With r2SCAN, we obtain for Ir8Ni in I4/mmm (at 15 GPa) a volumetric strain of -3.744 %. With HSE06, we obtain for Pb3ZnS4 (lead zinc sulfide) in Pmm2 a calculated minimum direct band gap of 1.089 eV. Calculations on intermetallic FeIr4 in C2/m ((001) biaxial strain, ε = -2%) with PET-OMat-S (machine-learned potential) yield a volume per atom of 13.5 Å³ per atom. With HSE06+D3, we obtain for Mo2SSe3 in Pmn21 a calculated bandgap of 1.48 eV.